Computed values

Compound; Symmetry; System; Method; Nearest-neighbour Co–N distance, charge state +2 [Å]; Nearest-neighbour Co–N distance, charge state +1 [Å]; Nearest-neighbour Co–N distance, charge state 0 [Å]; Nearest-neighbour Co–C distance, charge state -1 [Å]; Nearest-neighbour Co–C distance, charge state -2 [Å]; Nearest-neighbour Co–C distance, charge state -3 [Å]
Si2CN4; Aea2, #41; Co interstitial (Co_i); hybrid DFT (HSE06); 2.07; 2.14; 1.85; 1.84; 1.87; 1.82